Simulation summary

Na₂ZnSi₃O₈ in P2₁ by r2SCAN => largest squared electromechanical coupling factor for thickness-shear vibration 0.5 %, max. e31,f (clamped film) 0.14 C/m2, maximum energy harvesting figure of merit 0.31 GPa
fluoborite (Mg₃(BO₃)F₃) by r2SCAN => ε∞ 2.27, ε0 − ε∞ 3.26, real part of the refractive index 1.51, birefringence magnitude 0.020, reflectance in the transparent region below the gap 0.041, electronic contribution to the polarizability 7.35 Å³ per formula unit [experimental value: Mg3(BO3)F3 (phase not stated): refractive index 1.4858 (at 589 nm, least principal value)]
lanthanum magnesium antimonide La₆Mg₂₃Sb in Fm3̄m, La 3d5/2 photoelectron line by HSE06 => XPS binding energy referenced to EF 827.27 eV
strontium yttrium oxide Sr₃Y₂O₆ in I4/mmm, holes by r2SCAN + SOC => 900 K Seebeck coefficient when doped to 1e+18 carriers per cubic centimeter 743 μV K⁻¹, 900 K Seebeck coefficient when doped to 1e+19 carriers per cubic centimeter 545 μV K⁻¹, 900 K Seebeck coefficient when doped to 1e+20 carriers per cubic centimeter 351 μV K⁻¹, 900 K Seebeck coefficient when doped to 1e+21 carriers per cubic centimeter 184 μV K⁻¹